First-principles data

AlHf₃N₂ [P6₃/mmc, hexagonal], neutral antisite Al on the Hf sublattice (Al(Hf)) (6-fold site), 48-site supercell by HSE → density of states within about 0.4 eV of the Fermi energy 0.280 states/eV per atom
(100) V₃Mg₂O₈ surface [C2/m, monoclinic], t_film = 9.8 Å by PET-OMat-S (machine-learned potential) → surface formation energy 0.76 J m⁻²
(111) antifluorite potassium polonide surface, t_film = 9.6 Å by r²SCAN → electron affinity χ 1.47 eV
rutile tungsten dioxide [P4₂/mnm, tetragonal], S incorporated on the O sublattice (S(O)), S doping level: 6.25% by r2SCAN-L (remark: doubtful: the cells may differ in a second way, such as a distortion that only some of them made, so their differences needn't come from the stated change) → density of states within about 0.4 eV of the Fermi energy 0.306 states/eV per atom
Hf2Zr2N3 [P-1], neutral N vacancy (next to 2 Hf and 4 Zr), 28-atom cell, from the pure elements by r²SCAN → defect formation enthalpy ΔH_f 3.87 eV
CaLa2RuO6 [P21/c] by HSE → calculated energy of the lowest unoccupied state relative to the highest occupied state 1.958 eV, largest on-site spin moment 1.367 Bohr magnetons
(010) Si₄C₃Ge surface [Pmc2₁, orthorhombic], t_film = 11.3 Å by GGA-PBEsol → calculated bandgap energy 0.37 eV
(010) Sn₅PbTe₆ surface [C2/m, monoclinic], t_film = 13.4 Å by r²SCAN → mean NN distance 2.997 Å, z_max − z_min of the slab's atomic positions 11.62 Å, minimum atomic pair distance r_min 2.956 Å
SnRbCl₂I [P2₁/m, monoclinic] by PBEsol+D3(BJ) (remark: doubtful: it includes the strain energy of another functional's geometry) → enthalpy of formation -1.42 eV/atom
(110) ordered Sr₀.₅Ca₂.₅Mg₂ surface [P4/mmm, tetragonal], t_film = 11.1 Å by r²SCAN → electron work function 3.03 eV
PtNi₅PdGe₄ [P3m1, trigonal], neutral antisite Pt on the Ge sublattice (Pt(Ge)) (7-fold site), 33-atom supercell, referenced to the pure elements by r2SCAN+rVV10 → defect formation enthalpy ΔH_f 1.32 eV
NiYMg₂, thin (001)-oriented layer, ~12 Å thick, indexed on the ordered crystal's axes, outermost Mg replaced by Zn by HSE → calculated bandgap energy 0.00 eV
Ga₄Zn₂Y₃ [C2/m, monoclinic], Zr incorporated on the Y sublattice (Zr(Y)) (site 2 of 2), 1 out of 9 by DFT-LDA → density of states within about 0.4 eV of the Fermi energy 0.487 states/eV per atom
1T-niobium ditelluride, Bi incorporated on the Te sublattice (Bi(Te)), Bi doping level: 5.56% by optB88-vdW (remark: doubtful: the cells may differ in a second way, such as a distortion that only some of them made, so their differences needn't come from the stated change) → density of states within about 0.4 eV of the Fermi energy 0.502 states/eV per atom
Al₄NiSc [P2₁/m, monoclinic], Hg incorporated on the Al sublattice (Hg(Al)) (4-fold site), 1 out of 16 by r2SCAN+SOC → density of states within about 0.4 eV of the Fermi energy 0.316 states/eV per atom
Zn₂SiO₄ (zinc silicate) [I4̄2m, tetragonal], (100) facet, t_film = 7.1 Å by r²SCAN → electron affinity χ 4.91 eV
Nb₃Hf₃Si₂ [R3̄, rhombohedral] by r²SCAN → calculated bandgap energy 0.00 eV
RbMgAuTe2 [Cmme] by r²SCAN → calculated bandgap energy 2.46 eV
(101̄0) In₃Au₂PtY₃ surface [P6̄2m, hexagonal], t_film = 19.9 Å by HSE → calculated bandgap energy 0.00 eV
V₂HfP [Cmcm, orthorhombic] by r²SCAN → density of states within about 0.4 eV of the Fermi energy 0.506 states/eV per atom
Sn₂Pd₃Mg₂ [R3m, rhombohedral] by GGA-PBEsol → single-crystal elastic constant C33 169.6 GPa, single-crystal elastic constant C44 34.80 GPa, isotropic Poisson ratio (VRH) 0.350, longitudinal sound velocity v_l (polycrystalline) 4.375 km/s, shear sound speed (polycrystalline) 2.102 km/s, θ_D from the mean sound velocity 267.8 K
Sn₃Ni₂, thin (0001)-oriented layer, thickness ≈ 11 Å by GGA-PBEsol → electron work function 4.09 eV
TaZrSi [P4/nmm, tetragonal] by GGA-PBEsol → cell volume per atom 17.8 Å³ per atom
Cs₃TeO₃F₃ [R3, rhombohedral], Cl incorporated on the O sublattice (Cl(O)), 1 out of 9 by HSE → average distance from the dopant site to its nearest neighbor 2.787 Å, volume change per atom 6.868 %
TaAsO₅ [P4/n, tetragonal] by HSE → calculated bandgap energy 5.64 eV
SnPd₂Y, thin (110)-oriented layer, thickness of about 7 Å, with substitution of the outermost Pd by Au by GGA-PBEsol → density of states within about 0.2 eV of the Fermi energy 0.441 states/eV per atom
Al₂Np [Fd3̄m, cubic], neutral Np vacancy (V(Np)), 24-atom supercell, Np-rich conditions by GGA-PBEsol → defect formation enthalpy ΔH_f 1.32 eV
In₆AsSb₅ [P4mm, tetragonal], Cd incorporated on the In sublattice (Cd(In)) (next to 2 In and 8 Sb), 1 out of 12 by r²SCAN → substitution energy E_sub 0.09 eV
Y₃SeS₂ [P3̄m1, trigonal] by r²SCAN → unit-cell parameter a 3.961 Å, c-axis length 9.724 Å
(112̄0) SnPb₃S₃Se surface [R3m, rhombohedral], t_film = 6.3 Å by GGA-PBEsol (remark: doubtful: the cell's symmetry or starting geometry may have kept it from a lower structure) → calculated lowest direct bandgap 0.537 eV
BiSn₃Cu₄ [Pmm2, orthorhombic], Sb incorporated on the Sn sublattice (Sb(Sn)) (site 3 of 3), Sb doping level: 16.7% by LAK → density of states within about 0.4 eV of the Fermi energy 0.336 states/eV per atom
cubic Ca2Sn [Fm-3m], (111) surface, 8.6 Å film by PBEsol+D3(BJ) → calculated bandgap energy 1.27 eV [lab value: bulk Ca2Sn (Pnma): band gap = 0.9 eV (298 K)]